compound; space group; case; theory; remark; result
AuAgBiSe3; P2_1/m, monoclinic; (010) face, 6.1-Å-thick slab; HSE06; -; theoretical band gap Eg 0.00 eV
Zr4N3; I4/mmm, tetragonal; neutral carbon at an interstitial site, nitrogen-rich, 35 atoms/cell; r²SCAN; -; E_form -2.80 eV
TlNi3O6; C2/m, monoclinic; (010) face, 12.7-Å-thick slab; r²SCAN+rVV10; -; theoretical band gap Eg 0.18 eV
P4Se3S3; P2_1, monoclinic; -; rev-vdW-DF2; doubtful: it relaxed to a cell whose proportions differ from the given one's by over 8%; theoretical band gap Eg 1.70 eV
CdZn3Se2Te2; P3m1; Sb substituting for Te (next to 3 Cd and 1 Zn), 12.5% Sb; r²SCAN; -; "lattice parameter a 4.199 Å; c lattice constant 14.15 Å; average distance from the impurity site to the 4 nearest atoms 2.691 Å; volume change per atom -0.494 %"
Mg2YAg; Cmcm, orthorhombic; scandium dopant on an yttrium site, 1-in-8 replacement; r²SCAN; -; substitution energy 0.47 eV
Zn6S5Se; C2; (100) surface, 17.2 Å film; HSE12; -; VBM depth below vacuum 6.82 eV
Y3MoO6; R-3, rhombohedral; titanium dopant on an yttrium site, doped with 16.7% titanium; HSE06; doubtful; theoretical largest energy gap near the Fermi level 2.571 eV
RhIn4; P2/m, monoclinic; -; HSE06; -; DOS near EF (about ±0.4 eV) 0.412 states/eV per atom
Rb2AgCrCl6; R-3; Br substituting for Cl, 1 in 18; PBEsol; -; "total spin moment ms of the cell 9 μB; highest spin moment of any atom 2.772 μB"
SrCaCr2O8; I-4m2, tetragonal; neutral missing oxygen atom (site 2 of 2), 36-atom host supercell; PBEsol; -; "total spin moment ms of the cell 1.932 μB; highest spin moment of any atom 1.193 μB"
La5Si2Te; Fmmm, orthorhombic; neutral antisite tellurium on the silicon sublattice (site 1 of 2), 32-atom host supercell; PBEsol; -; maximum change in position of a host atom 0.312 Å